Simulation summary

* Au self-diffusion in bulk fcc Au: DFT-PBEsol (remark: the same calculation in r2SCAN missed its lab check) migration barrier of the Au vacancy 0.67 eV, migration barrier of the Au self-interstitial 0.03 eV